Calculated properties

We ran DFT (PBEsol) on trigonal AlB2P2Sb in P3m1 (keeping the GaB2P2Sb lattice) and found that its lowest zone-center optical phonon frequency (negative if imaginary) is 91.03 1/cm.